DFT results

MnRhNiGa in Pmmm by AM05 → density of states within about 0.2 eV of the Fermi level 0.414 states/eV per atom, mean Fermi velocity 4.211 10⁵ m/s, spin polarisation near the Fermi level 3.63 %, largest spin moment on one atom 3.580 μB
ordered Ba0.75Sr0.25Mg in P4/mmm by r2SCAN+D3(BJ) → density of states within about 0.2 eV of the Fermi level 0.822 states/eV per atom
GaNbCN in P-6m2 by vdW-DF3-opt2 → density of states within about 0.2 eV of the Fermi level 0.565 states/eV per atom
anti-ThCr2Si2-type Gd2BiO2, +3% shear strain between [100] and [001] by HSE06 → density of states within about 0.2 eV of the Fermi level 0.104 states/eV per atom, spin polarisation near the Fermi level -1.59 %, largest spin moment on one atom 6.925 μB